Calculated properties

Formula, Space group, Theory, Mean atomic volume [Å3/atom]
Ti3Mo3Sb2, R32, HSE, 16.4